Within r2SCAN+rVV10, TeSe2 in P-3m1, trigonal is found to have a bulk modulus of 31 GPa.